compound & space group & system & theory & remark & result \\
\hline
ferroelectric lithium niobate & R3c & Rh replacing Li & HSE06 hybrid DFT & this charge state isn't settled & distance from the Rh atom to its nearest neighbour, O (charge +6) 1.86 Å; displacement of the Rh atom from the lattice site (charge +6) 0.22 Å; distance from the Rh atom to its nearest neighbour, O (charge +4) 1.84 Å; displacement of the Rh atom from the lattice site (charge +4) 0.22 Å; distance from the Rh atom to its nearest neighbour, O (charge +3) 1.95 Å; displacement of the Rh atom from the lattice site (charge +3) 0.24 Å \\
B-niobium pentoxide & C2/c & Rh replacing Nb & r2SCAN meta-GGA & this charge state isn't settled & distance from the Rh atom to its nearest neighbour, O (charge +4) 1.76 Å; displacement of the Rh atom from the lattice site (charge +4) 0.63 Å \\